amorphous InGaZnO4, O atom (neighbours Zn at 1.97 Å (which has 4 O), Zn at 1.98 Å (4 O), In at 2.09 Å (5 O), Zn at 2.27 Å (4 O); 2.37 Å from the defect) at an O vacancy (charge 0; the missing O was bonded to 1 In and 3 Zn; nearest metals Zn at 1.7 Å, Zn at 1.9 Å, In at 2.0 Å, Zn at 2.5 Å and Ga at 3.5 Å) | HSE06 ΔSCF on r2SCAN geometries (remark: not checked against measurements; a learned potential made the glass; it may ionize in a larger cell) | O 1s chemical shift in binding energy, referenced to the average of all O sites in the defect-free film: -0.44 eV